Calculated properties

r2SCAN predicts that a Zn atom (neighbours O at 1.99, 2.01, 2.08 and 2.08 Å; nearest metal Ga at 2.86 Å; 2.27 Å from the defect) at an O vacancy (charge +2; the missing O was bonded to 1 Ga and 2 Zn; nearest metals Zn at 2.3 Å, Zn at 3.0 Å, Ga at 3.4 Å, Zn at 3.5 Å and Ga at 3.6 Å) in amorphous InGaZnO4 (remark: not checked against measurements; a learned potential made the glass; includes a lasting rearrangement of the glass; without the cell's charged background, about 0.2 eV higher per unit of positive charge; with the core hole its sign may differ) has a ΔE_B(Zn 1s, initial state) with respect to the pristine-film Zn average of 0.95 eV and an initial-state ΔBE(Zn 1s) vs. the same atom without the defect of 0.85 eV.